GGA-PBEsol gives a neutral Ga vacancy (site 3 of 4) in Ga$_2$AlPSb$_2$ (P1) (relative to the pure elements, supercell of 36 atoms) a formation energy of 2.35 eV.
vdW-DF-cx predicts that the (010) surface of Cu2SiS2Se (Imm2) (22.0 Å film) has an electron affinity of 4.11 eV.